{"formula": "tetragonal Hf-Ti-Pd compound Hf₃TiPd₂", "sg": "P4mm", "case": "(110) slab, 4.6 Å thick", "xc": "r²SCAN+SOC", "remark": "doubtful: it includes the strain energy of another functional's geometry", "surface energy γ [J/m2]": 1.94}
{"formula": "tetragonal Zr-Co-Cu compound Zr₂Co₂Cu", "sg": "P4/mbm", "case": "(100) slab, 13.2 Å thick", "xc": "HSE12s", "remark": "doubtful: it includes the strain energy of another functional's geometry", "surface energy γ [J/m2]": 2.01}
{"formula": "Cr2TaNbC4", "sg": "R-3m", "case": "(11-20) surface, 6.1 Å film", "xc": "r²SCAN", "surface energy γ [J/m2]": 3.28}
{"formula": "MgB", "sg": "R-3m", "case": "(11-20) surface, 6.2 Å film", "xc": "HISS", "remark": "doubtful: it includes the strain energy of another functional's geometry", "surface energy γ [J/m2]": 1.79}